AuCo2Zr2 (100) (P4/mbm), film thickness 10.4 Å by DFT-PBEsol → density of states within about 0.2 eV of the Fermi energy 1.059 states/eV per atom
Al2SiTe (I-42d), (110) surface, 18.9 Å film by PET-OMAD-S (machine-learned potential) → surface energy 0.70 J/m^2
Sc2AgAl2 (P4/mbm), Cd substituting for Ag, 1 in 6 by DFT-HSE06 → density of states within about 0.4 eV of the Fermi energy 0.510 states/eV per atom
W4Rh5Zn (P4/mmm), (101) surface, 10.9 Å film by DFT-HSE06 (remark: doubtful: it includes the strain energy of another functional's geometry) → surface energy 3.05 J/m^2
CaCuSb (P63/mmc), (11-20) surface, 6.6 Å film by HSE03+SOC → E_vac − E_VBM 4.45 eV
BeF3Rb (P212121) by SCAN+rVV10 (remark: doubtful: it includes the strain energy of another functional's geometry) → E_f -3.42 eV atom⁻¹
Cd2Zn3S3Se2 (Imm2), (100) surface, 7.9 Å film by HSEsol+SOC → calculated bandgap 2.67 eV
Ag2GeS4Sb (010) (Pmn21), film thickness 12.0 Å by DFT-HSE06 (remark: doubtful: it includes the strain energy of another functional's geometry) → surface energy 0.11 J/m^2